Computed values

Crystal & Space group & System & Method & Remark & Result \\
\hline
Sc₃AsTe₃ & P2₁/m, no. 11 & temperature: 300 & r2SCAN & - & four-phonon contribution to the total scattering rate of heat-carrying phonons at 300 K (BTE, r2SCAN) 4.4 %; phonon mean-free-path at a normalised accumulated thermal conductivity of 0.5 at 300 K (Peierls–Boltzmann equation, r²SCAN) 41.5 nm \\
9R-barium germanate & - & - & HSE06 & - & calculated energy gap 3.8 eV \\
Ga₈BiAs₇ & F4̄3m, no. 216 & - & r2SCAN & - & calculated energy gap 0.2 eV \\
PtGeTe & P2₁3, no. 198 & (110) surface & r2SCAN & - & surface energy γ 1.0 J/m² \\
Zr3S4 & Cmmm & - & r2SCAN & - & spectral bandwidth of optical hyperbolicity 0.00 eV; CIE 1976 a,b chroma 46; L* colour parameter 79; color coordinate a* -1; colour coordinate b* 46; smallest principal value of ħω_p 4.58 eV \\
BiTaO4 & Pbcn & (110) surface & r2SCAN+rVV10 & - & surface energy γ 0.6 J/m² \\
NiRhTeO₆ & P4₂nm, no. 102 & - & r2SCAN+U & the magnetic order is undecided & net spin moment 0.3 μB/atom \\
cadmium hafnate (CdHfO₃) & R3̄, no. 148 & - & r2SCAN & - & volume 13 A^3/atom \\